When Pt6AuAs (platinum gold arsenide) [No. 225] is calculated with HISS, the bulk elastic modulus is 239 GPa. When MgHg2ZnTe3S [No. 8] is calculated with DFT-PBEsol, the bulk elastic modulus is 46 GPa. We ran MACE-MPA-0 (machine-learned potential) on intermetallic HfCoZn [No. 63] and found that its bulk elastic modulus is 153 GPa. We ran SG4 on Ti3ZnC [Pm-3m] and found that its bulk elastic modulus is 161 GPa. When intermetallic TiRuNiAl [No. 216] is calculated with PET-OMat-S (machine-learned potential), the bulk elastic modulus is 185 GPa. When NaRhTe2 (sodium rhodium telluride) [No. 166] is calculated with HISS, the bulk elastic modulus is 48 GPa. We ran DFT (LDA) on InGa3Te2S2 [No. 156] and found that its bulk elastic modulus is 31 GPa. When ZnAlAsSe [No. 160] is calculated with PET-OMat-S (machine-learned potential), the bulk elastic modulus is 60 GPa. When SrNiSO6 [No. 149] is calculated with MACE-MPA-0 (machine-learned potential), the bulk elastic modulus is 102 GPa. When NaCaP (sodium calcium phosphide) [No. 129] is calculated with PET-MAD-S 1.6 (machine-learned potential), the bulk elastic modulus is 42 GPa. We ran DFT (LDA) on Cs2MgBrClI2 [No. 71] and found that its bulk elastic modulus is 21 GPa. When Sc3Ru2Al [P4/mmm] is calculated with hybrid DFT (HSE06), the bulk elastic modulus is 123 GPa.